Computed values

PBE0-D3(BJ) on r2SCAN+rVV10 geometries run on amorphous ZrO2, reaction Zr-O + H2O → Zr-OH + H-O of one molecule with one Zr-O bond, at one 2.01 Å bond picked for a low transition state, with the attacked Zr bonded to 7 O, and the leaving O to 2 Zr at an angle of 150° to the bond (remark: the same calculation in r2SCAN+rVV10 missed its lab check on reaction energies; a learned potential made the glass; other bonds change too; the search is unsure in glasses with a metal; the molecule falls apart with next to no barrier; the attacked bond doesn't fully break) finished: reaction energy (from the free gas and the empty glass, negative if favourable) = -0.56 eV
r2SCAN+rVV10 run on wurtzite GaN with 4.17% Mg and 4.17% Ti on the cation sublattice, 0 GPa, Ga44Mg2Ti2N48 quasirandom supercell, single configuration, one polar domain (remark: this method missed its lab check) finished: piezoelectric constant d33 = 3.1 pm/V, piezoelectric constant d31 = -1.5 pm/V, piezoelectric constant d15 = -3.2 pm/V, piezoelectric constant d33,f of a clamped film (along c) = 2.27 pm/V